Calculated properties

tetragonal Ti₅Te₄ (I4/m); DFT (PBEsol); energy of formation: -0.26 eV per atom
orthorhombic KNp₂Te₆ (Immm); SevenNet-l3i5 (machine-learned potential); energy of formation: -0.62 eV per atom